Compound, Space group, System, Theory, Remark, Result
o-HfO2, Pca21, "F–F complex (F_O–F_O), charge +1, spin 1/2, on the O site with 3 Hf at a mean 2.10 Å and the O site with 3 Hf at a mean 2.10 Å, about C1 symmetry, nucleus: F with 3 Hf at 2.14 to 2.31 Å, part of the defect, 2.31 Å from the atom with the most spin", PBEsol on HSE06 geometries, this charge is never the stable one; the electron may be partly the host's own, net spin on the atom (in its Voronoi cell) 0.064 electrons
"In-Ga-Zn oxide (amorphous, 2:3:1 metal atomic ratio)", -, "Ga atom (neighbours O at 1.84, 1.86, 1.87 and 1.94 Å; H at 1.89 Å; nearest metal In at 3.02 Å; 1.89 Å from the defect) at interstitial H (charge -1; as H on metal; nearest metals Ga at 1.9 Å, Ga at 2.0 Å, In at 2.0 Å, Zn at 2.6 Å and In at 3.3 Å)", LAK ΔSCF on r²SCAN geometries, "not checked against measurements; a learned potential made the glass; usually not the lowest form at this charge; without the cell's charged background, about 0.2 eV higher per unit of positive charge", core-level Ga 2p binding-energy shift (relative to its element's mean in the defect-free film) 0.03 eV
reaction AlH2(iPr-amd)* → AlH2* + iPr-amd* on Al/Cu-terminated θ-CuAl2(101), -, "iPr-amd: N,N'-diisopropylacetamidinate", harmonic transition-state theory on RPBE//rev-vdW-DF2, "the reactant is unbound in this method, so this means little", log10 of the forward rate constant in s⁻¹ (200 °C) 0.0; log10 of the forward rate constant in s⁻¹ (300 °C) 2.1; log10 of the forward rate constant in s⁻¹ (400 °C) 3.6
the reaction Al(CH3)2F* → Al(CH3)2* + F* on Al-terminated D023-ZrAl3(110), -, -, rev-vdW-DF2, this method missed its lab check, activation barrier from the adsorbed reactant 0.48 eV; energy of the transition state relative to the gas-phase reactant -1.05 eV
amorphous In-Ga-O with In:Ga = 1:2, -, "Ga atom (bonded to 6 O; 3.63 Å from the defect) at an O vacancy holding one H (charge -1; as H on metal; the missing O was bonded to 1 In and 2 Ga; nearest metals Ga at 1.8 Å, In at 2.1 Å, Ga at 2.4 Å, In at 3.0 Å and Ga at 3.6 Å)", DFT-r2SCAN, "such values missed their lab check; a learned potential made the glass; it may ionize in a larger cell; metals trap two of the electrons, and in HSE06 such forms are almost never as stable as charge +1", quadrupole coupling C_Q of ⁷¹Ga 13.2 MHz; field-gradient asymmetry η 0.64
"Ge(111), with one Br on each top Ge atom", -, "etch step (*Ge)2GeBr2 + HCl(g) → (*Ge)GeBr2Cl + *GeH (HCl breaking the Ge-Ge back bond; once the site has reacted with 1 Br2), 1.25 nm² cell", HSE06-D3(BJ)//r²SCAN+rVV10, r2SCAN+rVV10 missed its lab check on barriers; a barrierless path may exist; a higher saddle may lie on the way; an adsorbed atom starts beneath the surface; includes the strain of a crowded layer; other bonds change too; the path was followed in a higher electronic state; the saddle covers only a later part of the step; the saddle covers only part of the step, reverse barrier 0.84 eV
layered hexagonal (held flat) Zn0.67Mg0.33O with Y on 12.5% of the cation sites and compensating vacancies on 6.25% of the cation sites, -, "stress-free, one quasi-random Zn23Mg16Y6O48 cell", r²SCAN+rVV10, -, volume per cation site 23.49 Å³; c/a ratio 1.259
lone Mn adatom on 1.5% biaxially compressed Al(111), -, -, transition-state theory on RPBE with r²SCAN+rVV10's prefactor, "not checked against measurements; only a scale, as the barrier is under 3 kT", rate per path of hopping in the easiest direction (25 °C) 7.9e+11 s⁻¹; rate per path of hopping in the easiest direction (100 °C) 9.8e+11 s⁻¹; rate per path of hopping in the easiest direction (250 °C) 1.3e+12 s⁻¹; rate per path of hopping in the easiest direction (400 °C) 1.4e+12 s⁻¹
initially clean monoclinic WO3(001) with 1.8 O per nm² each replaced by 2 Br, -, 1.08 nm² slab cell, r²SCAN+rVV10, from a provisional projection, mean Br-W ICOHP (added Br bonded to 1 W) -4.40 eV; mean Br-W bond order ICOBI (added Br bonded to 1 W) 0.85
acid hydrolysis of the Si–F bond in Si(OH)3-F by aqueous H3O⁺, -, "explicit solvation by 6 further H2O, 1 mol dm⁻³ etchant, associative mechanism as an alternative to the lowest route found", ωB97M-V/C-PCM//B3LYP-D4, "this method missed its lab check; probably too high, as the hydronium must stay beside the bond", Gibbs energy barrier at 25 °C (largest rise from the reactants or any minimum reached first) 96.7 kJ/mol
amorphous In-Zn-O with In:Zn = 1:2, -, "O atom (bonded to 1 In and 3 Zn at 2.03 to 2.17 Å), melt-quench model no. 5, without defects", LAK on r²SCAN geometries, "such values missed their lab check; a learned potential made the glass; the sign means little, as η is near 1", quadrupole coupling C_Q of ¹⁷O 3.06 MHz
amorphous Ga2O3, -, "O atom (of a hydroxyl; neighbours Ga at 1.96 Å (which has 5 O), Ga at 2.05 Å (6 O), Ga at 2.14 Å (5 O); H at 0.992 Å; 0.99 Å from the defect) at interstitial H (charge +1; as a hydroxyl; nearest metals Ga at 2.4 Å, Ga at 2.4 Å, Ga at 2.5 Å, Ga at 2.5 Å and Ga at 2.6 Å), broadening width 1 eV, energies corrected to reproduce the experimental peak in ZnO", r²SCAN with half a core hole, such values missed their lab check; a learned potential made the glass, onset of the O K-edge absorption (where the cross-section reaches 0.25 Mb) 534.47 eV; centroid of the O K-edge absorption (over 528 to 548 eV) 540.78 eV; peak energy of the O K-edge absorption (1st of 3 peaks) 536.1 eV; peak energy of the O K-edge absorption (2nd of 3 peaks) 541.3 eV; peak energy of the O K-edge absorption (3rd of 3 peaks) 544.5 eV
Sn_1 on W(100), -, -, transition-state theory on r²SCAN+rVV10, this method missed its lab check on barriers; the slab's magnetism may be an artefact, rate per path of hopping in the second easiest direction (25 °C) 1.6e-14 s⁻¹; rate per path of hopping in the second easiest direction (100 °C) 3.2e-09 s⁻¹; rate per path of hopping in the second easiest direction (250 °C) 0.0036 s⁻¹; rate per path of hopping in the second easiest direction (400 °C) 8.2 s⁻¹
added Ta atom in a-Pd80Si20, -, "optimized from starting points in the largest free-volume pockets, avg. over sites", PBEsol on r²SCAN geometries, not checked against measurements; a learned potential made the glass, solution energy (against bulk Ta) -0.48 eV
"In-Ga-Zn oxide (amorphous, 1:4:1 metal atomic ratio)", -, "O atom (neighbours Ga at 1.89 Å (which has 5 O), Zn at 1.96 Å (4 O), In at 2.07 Å (5 O)), defect-free quenched configuration #3, spectral broadening 1 eV, measured ZnO peak used as the energy calibration standard", r²SCAN with half a core hole, not checked against measurements; a learned potential made the glass, peak cross-section of the O K-edge absorption (1st of 3 peaks) 1.13 Mb; peak cross-section of the O K-edge absorption (2nd of 3 peaks) 0.67 Mb; peak cross-section of the O K-edge absorption (3rd of 3 peaks) 0.69 Mb
a-GeSe2, -, "one CO molecule, static geometry at the minimum-energy site of one simulation cell, centre 3.41 Å from the closest atom of the guest-free glass, closest contact C···Se = 3.16 Å", r²SCAN+rVV10, a learned potential made the glass, harmonic wavenumber of the guest with the glass held still (highest mode) 2160 cm-1; harmonic wavenumber of the guest with the glass held still (2nd highest mode) 180 cm-1; harmonic wavenumber of the guest with the glass held still (3rd highest mode) 100 cm-1; harmonic wavenumber of the guest with the glass held still (4th highest mode) 80 cm-1; harmonic wavenumber of the guest with the glass held still (5th highest mode) 70 cm-1; harmonic wavenumber of the guest with the glass held still (6th highest mode) 50 cm-1
zinc-blende GaAs, -, "N–Ga complex (N_As–Ga_As), charge -1, spin 1/2, about C1 symmetry, nucleus: Ga with 3 As at 2.44 to 2.48 Å and 1 Ga at 2.50 Å, 2.5 Å from the atom with the most spin", DD-PBE0 on HSE06 geometries, -, net spin on the atom (in its Voronoi cell) 0.165 electrons
wurtzite ZnO, P63mc, "Pt on the Zn site (Pt_Zn), net spin moment: 1 μB for charge +1, 0 μB for charge 0", HISS, the spin is unsure; such values missed their lab check, emission width at 0 K (hole capture at charge 0) 0.43 eV
amorphous In-Zn-O with In:Zn = 2:1, -, "In atom (bonded to 5 O; 3.52 Å from the defect) at an O vacancy holding one H (charge -1; as H on metal; the missing O was bonded to 3 In; nearest metals In at 1.8 Å, In at 2.0 Å, In at 3.0 Å, In at 3.5 Å and Zn at 3.5 Å)", DFT-r2SCAN, "not checked against measurements; a learned potential made the glass; it may ionize in a larger cell; metals trap two of the electrons, and in HSE06 such forms are almost never as stable as charge +1; includes a lasting rearrangement of the glass; without the cell's charged background, about 0.2 eV higher per unit of positive charge; with the core hole its sign may differ", initial-state In 1s binding-energy shift (relative to its element's mean in the defect-free film) 0.32 eV; initial-state In 1s binding-energy shift (relative to the same atom without the defect) 0.12 eV
SnZn2O4, P4122, "Ti on the Zn site (Ti_Zn), 4a site, CN = 6 (O), d_avg = 2.13 Å", DFT-HSE06, -, "distance from the Ti atom to its nearest neighbour, O (charge +2) 1.87 Å; displacement of the Ti atom from the lattice site (charge +2) 0.06 Å; distance from the Ti atom to its nearest neighbour, O (charge +1) 2.02 Å; displacement of the Ti atom from the lattice site (charge +1) 0.04 Å"
elementary step Al(CH3CH(CH2)CH3)F* → F* + Al(CH3CH(CH2)CH3)* on the Al/Ru termination of RuAl(110), -, -, rev-vdW-DF2, -, Al-F distance in the transition state (breaking bond) 2.77 Å; magnitude of the transition state's imaginary frequency (rigid slab) 75 cm-1; net Bader charge on the adsorbate in the transition state 0.23 e; zero-point correction to the forward barrier -0.01 eV
wurtzite AlN, P63mc, "Ti–Ca complex (Ti_Al–Ca_Al), charge -1, spin 1/2, about Cs symmetry, nucleus: Al with 4 N at 1.84 to 1.90 Å, 3.16 Å from the atom with the most spin, mean of 2 alike", r²SCAN on HSE06 geometries, -, quadrupole coupling eQVzz/h of ²⁷Al -2.93 MHz; net spin on the atom (in its Voronoi cell) 0.002 electrons
C, Fd-3m, "Ge–Be complex (Ge_C–Be_C), most stable geometry for each charge state", DFT-HSE06, the pair may not be bound, transition level above valence band (-1/-2) 4.35 eV; pressure coefficient of the transition level's height above the valence band (-1/-2) 7 meV/GPa; pressure coefficient of the transition level's depth below the conduction band (-1/-2) -2 meV/GPa
amorphous In-Zn-O with In:Zn = 5:1, -, "O atom (bonded to 2 In and 2 Zn; to 3 In and 1 Zn without the defect; 3.65 Å from the defect) at interstitial H (charge -1; as a hydroxyl; nearest metals In at 2.6 Å, In at 2.7 Å, In at 2.7 Å, In at 3.0 Å and In at 3.1 Å)", DFT-r2SCAN, "not checked against measurements; a learned potential made the glass; it may ionize in a larger cell; metals trap two of the electrons, and in HSE06 such forms are almost never as stable as charge +1; includes a lasting rearrangement of the glass; without the cell's charged background, about 0.2 eV higher per unit of positive charge; with the core hole its sign may differ", initial-state O 1s binding-energy shift (relative to its element's mean in the defect-free film) -0.46 eV; initial-state O 1s binding-energy shift (relative to the same atom without the defect) -0.31 eV